| Compound | Symmetry | System | Functional | Remark | Result |
|---|---|---|---|---|---|
| CaBa3 | C2/m | - | DFT (r2SCAN) | - | density of states within about 0.4 eV of the Fermi level 1.614 states/eV per atom |
| BiTe2Br4 | P-1 | sheet, 2 layers | rVV10 | - | ionization potential 6.41 eV |
| GaIn4As5 | I-4m2 | (100) slab, 8.5 Å film | HISS | doubtful: it includes the strain energy of another functional's geometry | surface energy 0.61 J/m² |
| GaZn2Rh | P6_3/mmc | (0001) slab, 4.0 Å film | DFT (PBEsol) | doubtful | density of states within about 0.2 eV of the Fermi level 0.545 states/eV per atom |